First-principles data

CoRhScSi2 [F222, no. 22] | BEEF-vdW (remark: doubtful: it includes the strain energy of another functional's geometry) | formation energy from the elements -0.84 eV atom⁻¹
NbFeO3 [R-3c, no. 167] | r2SCAN | formation energy from the elements -2.12 eV atom⁻¹
Ni2Pd5Sb [I4/mmm, no. 139] | LDA (remark: doubtful: it includes the strain energy of another functional's geometry) | formation energy from the elements -0.13 eV atom⁻¹
PtFeF6 [R-3, no. 148] | PBEsol | formation energy from the elements -1.61 eV atom⁻¹